formula & symmetry & functional & result \\
\hline
Tm₂Re₃Si₅ & P4/mnc & DFT (r2SCAN) & 5d orbital population per Tm atom (occupied states) 2.3; band center ε_5d − E_F of occupied Tm states -3.19 eV; 5d orbital population per Re atom (occupied states) 6.3; band center ε_5d − E_F of occupied Re states -2.92 eV; 3p orbital population per Si atom (occupied states) 2.8; band center ε_3p − E_F of occupied Si states -4.23 eV \\
CuHg₂NiF₈ & P1̄ & r²SCAN+U & 3d orbital population per Cu atom (occupied states) 9.1; barycentre of the filled part of the Cu 3d band referenced to the valence band edge E_v -3.10 eV; 5d orbital population per Hg atom (occupied states) 9.9; barycentre of the filled part of the Hg 5d band referenced to the valence band edge E_v -3.89 eV; 3d orbital population per Ni atom (occupied states) 8.1; barycentre of the filled part of the Ni 3d band referenced to the valence band edge E_v -1.66 eV \\
TbCu2In & Fm-3m & DFT (r2SCAN) & 5d orbital population per Tb atom (occupied states) 2.6; band center ε_5d − E_F of occupied Tb states -2.32 eV; 3d orbital population per Cu atom (occupied states) 9.7; band center ε_3d − E_F of occupied Cu states -3.00 eV; 5s orbital population per In atom (occupied states) 1.2; band center ε_5s − E_F of occupied In states -6.08 eV \\
Ag₈Zn & I4/mmm & DFT (r2SCAN) & 4d orbital population per Ag atom (occupied states) 9.9; band center ε_4d − E_F of occupied Ag states -4.87 eV; 3d orbital population per Zn atom (occupied states) 10; band center ε_3d − E_F of occupied Zn states -7.69 eV \\
Ba₂ZnGa₄Ge₃ & P4̄m2 & DFT (r2SCAN) & 4p orbital population per Ga atom (occupied states) 2.3; band center ε_4p − E_F of occupied Ga states -3.64 eV; 4s orbital population per Ge atom (occupied states) 1.4; band center ε_4s − E_F of occupied Ge states -8.72 eV; 4p orbital population per Ge atom (occupied states) 3.0; band center ε_4p − E_F of occupied Ge states -3.44 eV \\
C₄H₁₇N₂O₁₂P₃Zn₂ & Pc & r²SCAN+rVV10 & 2p orbital population per C atom (occupied states) 3.0; barycentre of the filled part of the C 2p band referenced to the valence band edge E_v -4.62 eV; 3p orbital population per P atom (occupied states) 1.1; barycentre of the filled part of the P 3p band referenced to the valence band edge E_v -5.15 eV; 2p orbital population per O atom (occupied states) 5.1; barycentre of the filled part of the O 2p band referenced to the valence band edge E_v -2.98 eV \\
Mg₁₆PdAl₁₂ & R3m & DFT (r2SCAN) & 4d orbital population per Pd atom (occupied states) 9.5; band center ε_4d − E_F of occupied Pd states -3.59 eV; 3p orbital population per Al atom (occupied states) 3.0; band center ε_3p − E_F of occupied Al states -3.27 eV \\
CaAg₂Ga & R3̄m & DFT (r2SCAN) & 4d orbital population per Ag atom (occupied states) 9.8; band center ε_4d − E_F of occupied Ag states -5.28 eV; 4s orbital population per Ga atom (occupied states) 1.5; band center ε_4s − E_F of occupied Ga states -6.46 eV; 4p orbital population per Ga atom (occupied states) 3.1; band center ε_4p − E_F of occupied Ga states -2.35 eV \\